We ran PBEsol ΔSCF on r2SCAN+rVV10 geometries on a surface Pt atom (bonded to 9 Pt, and to Si of the adsorbate; 0.1 Å above the adsorbate-free surface's top heavy atom) beside reacted SiHCl3 (split into Cl3Si (on Pt) and H (on Pt)) on uncovered (111) face of platinum (surface coverage 0.94 nm⁻²) (remark: its lab check passed, but had no case like this; other products may be lower) and found that its E$_B$(Pt 4f7/2) (E$_F$ = 0, calibrated to one experimental line) is 71.63 eV and its Pt 4f7/2 binding energy shift relative to the substrate peak is 0.56 eV.